With r²SCAN with half a core hole, we obtain for the O atom (of those within 4 Å) whose 1s level changes most at an O vacancy (charge 0) in amorphous Ga-Zn-O with Ga:Zn = 1:5 (remark: such values missed their lab check; a learned potential made the glass; some sites include a lasting rearrangement of the glass) a mean O K-edge XAS centroid shift over 28 sites, relative to the same atom in the defect-free structure of -0.04 eV, a first-moment (centroid) shift ΔE of the O K-edge absorption versus the same atom in the defect-free host, lowest of 28 sites of -0.43 eV, a maximum signed shift among 28 sites of the O K-edge NEXAFS centroid from that of the same atom in the defect-free cell of 0.28 eV, a 1σ(ΔE_centroid) for O K-edge absorption over 28 sites of 0.17 eV, an O K-edge XAS center-of-mass shift vs. the same atom with no defect (avg. of the 8 sites with 1 O–Ga and 2 O–Zn bonds) of 0.04 eV and an O K-edge XAS center-of-mass shift vs. the same atom with no defect (avg. of the 6 sites with 1 O–Ga and 3 O–Zn bonds) of -0.21 eV.